Calculated properties

r2SCAN+SOC gives V8Au (space group I4/mmm) a theoretical electronic band gap of 0.00 eV.